Ta<sub>36</sub>Si<sub>54</sub>C<sub>10</sub> with an amorphous structure, melt-quenched by DFT (PBEsol) (remark: some light atoms bonded to each other; a learned potential made the glass) => C–C distance of closest approach 1.46 angstrom, minimum C–Ta interatomic distance 2.06 angstrom, minimum C–Si interatomic distance 1.84 angstrom, Ta–Ta distance of closest approach 2.78 angstrom, minimum Ta–Si interatomic distance 2.47 angstrom, Si–Si distance of closest approach 2.24 angstrom